Computed values

clean W(110) vs. a-Si3N4, σ(NH2) = 4.3 nm⁻², σ(NH) = 4.3 nm⁻², initial uptake of MoCl5 after the inhibitor hexafluoroacetylacetone (enol) (100 Pa; a full layer wherever it stays), precursor at 10 Pa; transition-state theory on rev-vdW-DF2//r2SCAN+rVV10 (no better than guessing on published processes) (remark: this method missed its lab check on sticking probabilities; first steps on ideal surfaces, not a film's selectivity; one patch of a glass that a learned potential made; the slab has a lower form; this approach missed its lab check on selectivity; uptake on Si3N4 is rough; uptake on W(110) may be too high); log10[uptake rate on W(110) / uptake rate on Si3N4] at 250 °C 13.8